We ran HSE on the tungsten–silicon complex (W_Hf–Si_Hf) in HfZrO4 (No. 7) (alloy with ordered site occupancies, energetically preferred defect structure taken separately for each charge) (remark: it may have changed its form; not checked against measurements) and found that its change in formation energy at a hydrostatic volume change of +1.5% (charge +2, Fermi level at the valence band top) is 4 meV, its change in formation energy at -2% biaxial strain in the (001) plane (charge +2, Fermi level at the valence band top) is -163 meV and its change in formation energy at +2% biaxial strain in the (001) plane (charge +2, Fermi level at the valence band top) is -419 meV.